Simulation summary

BaSrGa<sub>6</sub>Al<sub>2</sub> [Pmn2<sub>1</sub>], 2/2 superlattice by PBEsol → heat of formation -0.40 eV/atom
InHS [P-1] by LDA (remark: doubtful: it includes the strain energy of another functional's geometry) → heat of formation -0.40 eV/atom
Fe<sub>2</sub>CoPt [P-6m2] by PET-OMat-S (machine-learned potential) → heat of formation 0.00 eV/atom
Rb<sub>2</sub>ZrBr<sub>6</sub> [Fm-3m] by HSE06 → heat of formation -1.85 eV/atom